Computed values

- Ta(N(CH3)2)5(ads) on TaSi2(10-12) (Si termination): rev-vdW-DF2 ΔZPE_ads 0.02 eV, sum of net atomic Bader charges over the adsorbate 0.04 e, ΔΦ upon adsorption (1 adsorbate per 2.04 nm²) -0.66 eV, highest harmonic wavenumber of the adsorbate 3061 1/cm